Calculated properties

reaction W(CH3)* → W* + CH3* on Si-terminated tetragonal WSi2(112) precovered with 14.5 Si per nm², slab area 1.24 × 10⁻¹⁴ cm² per cell
functional: r²SCAN+rVV10//rev-vdW-DF2
remark: the same calculation in rev-vdW-DF2 missed its lab check on clean surfaces' barriers; an adsorbed state may be short-lived; the surface itself rearranges; the search may have missed a lower arrangement of the layer
reverse activation barrier from the separately adsorbed products: 1.86 eV

transfer of H from adsorbed Rh(Me-amd)(CO)2 to the surface, giving Rh(CH3NC(CH3)NCH2)(CO)2* and H*, on Rh(111) carrying 23.5 B per nm², 1.57 nm² cell, Me-amd: N,N'-dimethylacetamidinate
functional: rev-vdW-DF2
remark: this method missed its lab check on clean surfaces' barriers; the surface itself rearranges; the layer rearranges into a lower form than its reference; an adsorbed state may be short-lived; the layer has a lower arrangement that the search missed; the search may have missed a lower arrangement of the layer
reverse activation barrier from the separately adsorbed products: 1.53 eV

decomposition of surface-bound N2O to surface-bound NO and N on Mo(110) with 10.7 coadsorbed CO per nm², slab area 1.12 × 10⁻¹⁴ cm² per cell
functional: rev-vdW-DF2
remark: this method missed its lab check on clean surfaces' barriers; the barrier may be too high, as the path starts above the reactants' lowest state
reverse activation barrier from the separately adsorbed products: 2.02 eV

reaction HCOOH* → HCO* + OH* on Ru(10-15) precovered with 2.4 Me-amd per nm², 1.69 nm² cell, Me-amd: N,N'-dimethylacetamidinate
functional: r²SCAN+rVV10//rev-vdW-DF2
remark: the same calculation in rev-vdW-DF2 missed its lab check on clean surfaces' barriers; an adsorbed state may be short-lived
reverse activation barrier from the separately adsorbed products: 1.54 eV

IrH(PF3)4(a) → Ir(PF3)4(a) + H(a) on the Ir(111) surface with a preadsorbed oxygen density of 5.0 atoms/nm², slab area 1.61 × 10⁻¹⁴ cm² per cell
functional: optB88-vdW//rev-vdW-DF2
remark: the same calculation in rev-vdW-DF2 missed its lab check on clean surfaces' barriers; a pose with a barely broken bond is lower; an adsorbed state may be short-lived; the saddle is mainly another motion than the bond's breaking
reverse activation barrier from the separately adsorbed products: 0.11 eV

HI(ads) → H(ads) + I(ads) on TaSi2(10-12) (Si termination) with 7.9 Si nm⁻² preadsorbed, slab area 1.53 × 10⁻¹⁴ cm² per cell
functional: optB88-vdW//rev-vdW-DF2
remark: the same calculation in rev-vdW-DF2 missed its lab check on clean surfaces' barriers; the surface itself rearranges
reverse activation barrier from the separately adsorbed products: 1.16 eV

dissociation of adsorbed SiH3CH3 into adsorbed SiH2CH3 and H on the Cl-covered, Si-terminated NiSi2(111) surface (9.5 Cl nm⁻²), slab area 1.15 × 10⁻¹⁴ cm² per cell
functional: RPBE//rev-vdW-DF2
remark: the surface itself rearranges; the layer rearranges into a higher form than its reference, and a lower one may exist
reverse activation barrier from the separately adsorbed products: 1.00 eV
energy of the transition state relative to the gas-phase reactant: 2.78 eV

the reaction SiH2Cl2* → SiH2Cl* + Cl* on Ni-terminated δ-Ni2Si(100) (axes b < a < c) precovered with 22.9 Ni per nm², 1.05 nm² cell
functional: r²SCAN+rVV10//rev-vdW-DF2
remark: the same calculation in rev-vdW-DF2 missed its lab check on clean surfaces' barriers; may include the slab's own magnetism; the path may rise further; only an estimate, as no saddle converged; further bonds break past the saddle
reverse activation barrier from the separately adsorbed products: 2.41 eV
energy of the transition state relative to the gas-phase reactant: -1.09 eV

SiH3CH3(ads) → CH3(ads) + SiH3(ads) on Si-terminated MoSi2(112) (tetragonal phase) precovered with 19.4×10¹⁴ Mo atoms/cm², slab area 1.24 × 10⁻¹⁴ cm² per cell
functional: optB88-vdW//rev-vdW-DF2
remark: the same calculation in rev-vdW-DF2 missed its lab check on clean surfaces' barriers; the surface itself rearranges; the layer rearranges into a lower form than its reference; an adsorbed state may be short-lived
reverse activation barrier from the separately adsorbed products: 1.53 eV

the reaction SiH3Cl* → SiH2Cl* + H* on Si-terminated C54-TiSi2(111) precovered with 1.7 C6H6 per nm², 1.82 nm² cell
functional: rev-vdW-DF2
remark: this method missed its lab check on clean surfaces' barriers
reverse activation barrier from the separately adsorbed products: 0.53 eV
energy of the transition state relative to the gas-phase reactant: -0.51 eV

the reaction SiH2I2* → SiHI2* + H* on Co/Si-terminated CoSi(100) precovered with 3.4 CO per nm², 1.17 nm² cell
functional: optB88-vdW//rev-vdW-DF2
remark: the same calculation in rev-vdW-DF2 missed its lab check on clean surfaces' barriers
reverse activation barrier from the separately adsorbed products: 0.22 eV
energy of the transition state relative to the gas-phase reactant: -2.07 eV

dissociation of adsorbed AlH(CH3)2 into adsorbed Al(CH3)2 and H on Al/Ir-terminated IrAl(110) with 9.8 preadsorbed F atoms per nm², slab area 1.02 × 10⁻¹⁴ cm² per cell
functional: rev-vdW-DF2
remark: this method missed its lab check on clean surfaces' barriers; the surface itself rearranges; an adsorbed state may be short-lived; the layer has a lower arrangement that the search missed; the saddle has no imaginary mode on a rigid slab; the layer rearranges into a higher form than its reference, and a lower one may exist; the search may have missed a lower arrangement of the layer; may include a further rebuilding of the surface
reverse activation barrier from the separately adsorbed products: 0.31 eV